SrMg2Ti2O7 [Cm], Cm order with 50% unlike pairs
functional: SevenNet-0 (machine-learned potential)
formation energy: -2.92 eV per atom

hexagonal intermetallic LaNiAl [P-6m2]
functional: rSCAN
formation energy: -0.39 eV per atom